DFT results

WC run on Sc2BC2 (I4/mmm) finished: density of states within about 0.2 eV of the Fermi energy = 0.368 states/eV per atom
SevenNet-l3i5 (machine-learned potential) run on V2N (I41/amd) finished: bulk modulus K = 268 GPa